Computed values

The 57Fe Mössbauer spectrum of Pb2Fe(CN)6 in P-3 was studied in r²SCAN+rVV10, where its isomer shift against α-iron (Fe) equals -0.24 mm/s, its quadrupole splitting (Fe) equals -0.15 mm/s, its field gradient Vzz (Fe) equals -0.89 ×10²¹ V/m² and its field gradient's asymmetry (Fe) equals 0.00.
The 57Fe nuclear gamma resonance (NGR) spectrum of Zr6FePd2 in P-62m, no. 189 was studied in DFT-r2SCAN, where its isomer shift against α-iron (Fe) equals -0.57 mm/s, its quadrupole splitting (Fe) equals 0.79 mm/s, its field gradient Vzz (Fe) equals 4.76 ×10²¹ V/m² and its field gradient's asymmetry (Fe) equals 0.00.